wurtzite AlN in P63mc, P on Al's site, charge -3, spin 1/2, about C1 symmetry, nucleus: N with 4 Al at 1.85 to 1.94 Å, 3.07 Å from the atom with the most spin; DD-PBE0 on HSE06 geometries (remark: this charge is never the stable one); ¹⁴N isotropic hyperfine coupling constant: 15.8 MHz; axial part b of the ¹⁴N hyperfine interaction (A∥ = a_iso + 2b): 1.89 MHz; ¹⁴N nuclear quadrupole coupling constant: -0.26 MHz; ∫(ρ↑ − ρ↓) dV over the atom's Voronoi cell: 0.043 electrons
wurtzite CdS in P63mc, interstitial Si; HSE06 (remark: a further charge may be stable; a lower state may be missing; the guest may have taken a host atom's site; this method missed its lab check); maximum stable charge state, q_max: 4 e
LiZnGe in P-6m2, r2SCAN structure; r2SCAN; Fermi velocity averaged over the Fermi surface: 8.44 ×10⁵ m/s
CSi in P6₃mc, As substituting for Si at the (0001) stacking fault, (4,1) in Zhdanov notation,, 4H, Zhdanov sequence towards the Si face, q = +1; r2SCAN (VASP); Bader charge of As at the site nearest the fault plane: 1.3 e; minimum As–C separation for the site nearest the fault plane: 1.927 Å; off-center displacement of As at the site closest to the fault plane: 0.00 Å; Bader charge of As far from the fault: 1.3 e; d_min(As–C) far from the fault: 1.923 Å; off-center displacement of As far from the fault: 0.01 Å
interstitial Li impurity in hydrogenated silicon carbonitride dielectric (amorphous SiCN:H, [H] = 21 at.%), q = +1 e, Fermi level in mid-gap, arithmetic mean over the global-minimum sites of the cells; PBEsol on r2SCAN geometries (remark: not checked against measurements; the glass is a bond-switching model; the guest binds to a flaw of the glass in some cells; the glass settled further in some cells); E_sol vs. bulk Li: -1.18 eV; solution energy relative to a free lithium atom: -2.86 eV
*CH₂CHC(O)CHCHCHCH + *O → *CH₂CHC(O)CHCHCHC + *OH on Ni(111); harmonic transition-state theory on r2SCAN+rVV10//rev-vdW-DF2 (remark: the same calculation in rev-vdW-DF2 missed its lab check on barriers; close to its periodic image, so may depend on the cell's size); log10 of the forward rate coefficient in s⁻¹ per surface site at 200 °C, for unit coverages of the reactants: 1.4; log10 of the forward rate coefficient in s⁻¹ per surface site at 300 °C, for unit coverages of the reactants: 3.5; log10 of the forward rate coefficient in s⁻¹ per surface site at 400 °C, for unit coverages of the reactants: 5.0; lg(k_rev/s⁻¹) at 300 °C, site-normalised, unit coverages: 3.3
W on In's site with added H near the interface of amorphous Al2O3 on bixbyite In2O3(001), 6.6 Å into the bixbyite In2O3 from interface 1; HISS (remark: one site in one model; shallow levels aren't counted; the passivant doesn't stay bonded at the defect); thermodynamically stable charge state q at EF = Ev of bixbyite In₂O₃: 4 e; most stable charge state for EF at the bixbyite In₂O₃ CBM: 3 e
baddeleyite (O₂Zr), (Cl_{O} + Vac_{Zr}) complex, q = -3, 3-fold coordinated O site, host O–Zr bond lengths 2.05–2.16 Å; r2SCAN; ⟨q_Bader⟩ over 2 Zr atoms at 3.2 Å from the defect centre: 2.65 e; Bader effective charge of an individual O atom at a distance of 3.2 Å from the defect center: -1.27 e; Bader effective charge of an individual Zr atom at a distance of 3.3 Å from the defect center: 2.59 e; ⟨q_Bader⟩ over 2 O atoms at 3.4 Å from the defect centre: -1.33 e; Bader effective charge of an individual O atom at a distance of 3.5 Å from the defect center: -1.36 e; Bader effective charge of an individual O atom at a distance of 3.7 Å from the defect center: -1.32 e